First-principles data

## rock salt-type Al0.67Sc0.33N:Ca,Ti (2.08% Ca, 2.08% Ti, relative to all cations), zero stress, one Al30Sc16TiCaN48 special quasirandom structure (SQS)
HSE06 on r2SCAN+rVV10 geometries results
remark: this method missed its lab check
calculated band-gap energy (counting any defect levels): 2.1 eV

## m-phase HfO2 (P21/c), Mg dopant at 3.12% of cation sites, O vacancies at 1.56% (charge-compensating) and 1.56% (uncompensated) of O sites, zero stress, one Hf31MgO62 special quasirandom structure (SQS)
HSE06 on r2SCAN+rVV10 geometries results
remark: not checked against measurements
calculated band-gap energy (counting any defect levels): 2.9 eV

## Ga-doped tetragonal (P42/nmc) ZrO2 with Ga on 6.25% of cation sites and compensating vacancies on 1.56% of O sites, epitaxially strained to the (001) plane of the polar phase at +1% biaxial strain, in its own lowest-energy orientation, single Zr30Ga2O63 SQS
HSE06 on r2SCAN+rVV10 geometries results
remark: not checked against measurements
calculated band-gap energy (counting any defect levels): 5.3 eV

## polar orthorhombic (Pca21) ZrO2 with N on 3.12% of the anion sites and Cl on 3.12% of the anion sites, stress-free, Zr32O60N2Cl2 cell, uniform polarization reversal through the tetragonal structure
HSE06 on r2SCAN+rVV10 geometries results
calculated band-gap energy (at the transition state): 4.9 eV

## zinc blende AlN with In on 8.33% of the cation sites and Gd on 8.33% of the cation sites, stress-free, one quasi-random Al40In4Gd4N48 cell
DFT (PBEsol) results
remark: the same calculation in HSE06 missed its lab check; 4f levels left out
calculated band-gap energy (counting any defect levels): 2.8 eV

## vacancy-compensated, anion-doped Pca2₁ Hf0.5Zr0.5O2 with N on 3.12% of anion sites and 1.56% of O sites empty, (001) thin film, in-plane biaxial strain -2%, one Hf16Zr16O61N2 quasirandom supercell, homogeneous ferroelectric switching with the path passing through the tetragonal polymorph
HSE06 on r2SCAN+rVV10 geometries results
calculated band-gap energy (at the transition state): 4.9 eV

## 1L-PtS2 on polar 1L-Al2Te3 (α-In2Se3 type), 2×2 overlayer on a (√3×√3)R30° polar substrate strained to fit, octahedral side up, substrate P↓ (away from PtS2)
HSE06 on r2SCAN+rVV10 geometries results
remark: not checked against measurements
calculated band-gap energy: 1.4 eV

## Ga/V co-substituted Hf0.5Zr0.5O2 (monoclinic, P21/c) with cation fractions of 9.38% and 9.38%, respectively, zero stress, one Hf13Zr13Ga3V3O64 special quasirandom structure (SQS)
HSE06 on r2SCAN+rVV10 geometries results
remark: not checked against measurements
calculated band-gap energy (counting any defect levels): 3.5 eV